{"formula": "LaS2 (lanthanum disulfide)", "sg": "C2/m, No. 12", "xc": "r2SCAN", "average La-site bond length (7 nearest neighbors) [Å]": 2.965}